compound; symmetry; case; method; result
Al1 Ca3 O1; Pm-3m; -; PBEsol+D3(BJ); DOS within ~0.2 eV of E_F 0.738 states/eV per atom
ZrRuRhGa; F-43m; -; BEEF-vdW; "DOS within ~0.2 eV of E_F 0.109 states/eV per atom; G_H 87.00 GPa; Hill-averaged Young's modulus 225.3 GPa; elastic constant C11 295.8 GPa; elastic constant C12 126.4 GPa; elastic constant C44 88.57 GPa"
TaV2SiC4; P3m1; at 4.5 GPa; HSE06; DOS within ~0.2 eV of E_F 0.167 states/eV per atom
O1 Pb3 Sn1; Pm-3m; -; LDA; "DOS within ~0.2 eV of E_F 0.254 states/eV per atom; G_H 22.91 GPa; Hill-averaged Young's modulus 61.76 GPa; elastic constant C11 120.7 GPa; elastic constant C12 41.05 GPa; elastic constant C44 15.56 GPa"
MgNbCu4; F-43m; -; HSE06; DOS within ~0.2 eV of E_F 0.567 states/eV per atom
Mo1 Nb1 Se3 Te1; P3m1; -; vdW-DF2; DOS within ~0.2 eV of E_F 0.650 states/eV per atom
In1 Sc2 Te2 Y1; P4mm; +0.8% biaxial strain in the (001) plane; HSE06; DOS within ~0.2 eV of E_F 0.594 states/eV per atom
B1 Ir1; P63/mmc; -; WC; DOS within ~0.2 eV of E_F 0.149 states/eV per atom